DFT results

[PBEsol] ordered Ga0.5Al0.5P0.75As0.25 (Pm), +2.4% uniaxial deformation along [100]: maximum first-shell Ga–neighbour separation r_max = 2.455 Å, mean strain normal to the load axis = -0.570 %
[LDA] GaFe2As (P2_1), (001)-plane biaxial strain: -1%: maximum first-shell Ga–neighbour separation r_max = 2.869 Å, lattice strain Δd/d_0 of the (001) planes = 1.033 %
[PBEsol] lithium gallium disulfide (P2_1), +3.6% uniaxial deformation along [100]: maximum first-shell Ga–neighbour separation r_max = 2.405 Å, mean strain normal to the load axis = -1.125 %
[PBE] AlGa5N6 (Cm), under an applied pressure of 7.5 GPa: maximum first-shell Ga–neighbour separation r_max = 1.962 Å, volume strain ε_V = -3.858 %
[PBEsol] Ga3P2N (Cmc2_1), +0.8% uniaxial deformation along [001]: maximum first-shell Ga–neighbour separation r_max = 2.010 Å, mean strain normal to the load axis = -0.135 %
[PBEsol] Ga5InP3As3 (Pm), +2% uniaxial deformation along [001]: maximum first-shell Ga–neighbour separation r_max = 2.478 Å, mean strain normal to the load axis = -0.505 %
[r2SCAN] Ga2NAs (Cm), -0.5% biaxial strain in the (001) plane: maximum first-shell Ga–neighbour separation r_max = 2.384 Å, lattice strain Δd/d_0 of the (001) planes = 0.407 %
[PBE] Ga2InN3 (Cm), (100)-plane biaxial strain: -1%: maximum first-shell Ga–neighbour separation r_max = 2.061 Å, lattice strain Δd/d_0 of the (100) planes = 0.510 %